DFT results

Within HSE06 on r²SCAN geometries, an In atom (with a share of the trapped electrons; neighbours O at 2.15, 2.17, 2.18 and 2.52 Å; nearest metal In at 2.77 Å; 2.07 Å from the defect) at an O vacancy holding one H (charge -1; as H on metal; the missing O was bonded to 2 In and 1 Ga; nearest metals In at 1.4 Å, In at 2.1 Å, Ga at 2.7 Å, Ga at 3.2 Å and Zn at 3.2 Å) in amorphous InGaZnO4 of low density (5.53 g/cm³) (remark: such values missed their lab check, which had only other elements; a learned potential made the glass; it may ionize in a larger cell; metals trap two of the electrons, and in HSE06 such forms are almost never as stable as charge +1) is found to have a quadrupole coupling C_Q of ¹¹⁵In of -337 MHz and a field-gradient asymmetry η of 0.47.